compound; case; method; remark; highest temperature of the ALD window (scanned from 50 to 400 °C) [°C]
thermally driven ALD of ruthenium on the (0001) face of Ru by successive exposures to Cp2Ru, O2 and NH3; doses: 10 Pa for 2 s then 100 Pa for 10 s then 100 Pa for 10 s, with 5 s purges; a mean-field microkinetic model on optB88-vdW//rev-vdW-DF2 (worse than guessing on published processes); "this model missed its lab check; the model has no sink for the precursor's carbon, so any that stays limits growth; no sign that the precursor is stable"; 400
plasma-free ALD of Rh metal on Rh(111) by successive pulses of [RhCl(CO)2]2, O2 and H2; doses: 10 Pa for 2 s then 100 Pa for 10 s then 100 Pa for 10 s, with 5 s purges; a mean-field microkinetic model on optB88-vdW//rev-vdW-DF2 (worse than guessing on published processes); "this model missed its lab check; the model has no sink for the precursor's carbon, so any that stays limits growth; no sign that the precursor is stable"; 275